Computed values

| Compound | Symmetry | System | Functional | Remark | Result |
|---|---|---|---|---|---|
| Ir7Ga | Fm-3m, #225 | - | HSEsol | - | density of states within about 0.2 eV of the Fermi level 0.724 states/eV per atom |
| Mg2ZrO4 | Pbam, #55 | - | PBEsol | - | static permittivity 18.9 |
| Cu2TiSe3 | C2/m, #12 | - | PBEsol | doubtful: the gap is so narrow that the bands may be crossed or inverted | calculated smallest direct gap 0.228 eV |
| delafossite RhPdO2 | - | uniaxially strained by -3% along [11-20], zero transverse strain | PET-OMat-S (machine-learned potential) | - | lowest optical phonon at the zone centre (negative if imaginary) 133.3 cm⁻¹ |
| CuSiAsTe | R3m, #160 | - | HSE06 | - | density of states within about 0.2 eV of the Fermi level 0.157 states/eV per atom; mean Fermi velocity 4.199 10⁵ m/s |
| Ba4Se2BrCl3 | Cm, #8 | - | r2SCAN | - | volume 35.2 Å³/atom |
| Ti4MoWAl6 | C2/m | - | HSE12s+SOC | - | density of states within about 0.4 eV of the Fermi level 0.504 states/eV per atom |
| Al3BN2P2 | P-4m2, #115 | - | HSE06 | - | lattice constant a 3.318 Å; lattice constant c 9.315 Å; density 2.943 g/cm³; mean distance to the nearest neighbour 1.954 Å; shortest distance from Al to its first shell of neighbours 1.927 Å; longest distance from Al to its first shell of neighbours 1.943 Å |
| BaYZn | P4/mmm, #123 | - | PET-MAD-S 1.6 (machine-learned potential) | - | energy of formation -0.09 eV/atom |
| K2Ca2BiAs | P4mm | -0.75% biaxial strain in the (001) plane | PBEsol | doubtful | static permittivity 15.3 |
| MgCaO2 | Pmmn, #59 | at the lattice parameters of MgCdO2 | HSE06+BSE | - | binding energy of the lowest direct exciton 0.674 eV; refractive index at 589 nm with excitons 1.886 |
| Zr3PtSe8 | P-3m1, #164 | - | r2SCAN+D3(BJ) | without LO-TO splitting | top optical phonon 269 cm-1 |